Calculated properties

| Compound | Space group | System | Theory | Remark | Magnetic moment [Bohr magnetons per atom] |
|---|---|---|---|---|---|
| Ru$_2$Ni$_3$Cu$_2$ | R$\bar{3}$m | - | r2SCAN | - | 0.30 |
| Sr2CuWO6 | I4/m | (100) surface, 10.7 Å film | PBEsol | - | 0.10 |
| CoTi$_2$S$_4$ | C2/m | (100) face, 11.0 Å film | PBEsol | - | 0.12 |
| FeCo$_2$Al$_3$ | P4/mmm | (110) face, 6.0 Å film | r2SCAN | doubtful | 0.62 |
| SrPuO$_4$ | R$\bar{3}$m | - | r2SCAN | - | 0.33 |
| rock-salt thulium arsenide | - | (110) face, 6.1 Å film | r2SCAN | - | 0.88 |
| Ca$_2$GdYLi$_4$Pb$_4$ | C2/m | - | PBEsol | - | 0.58 |
| Sr2AgPdNi7Au | P-6m2 | - | BEEF-vdW | - | 0.24 |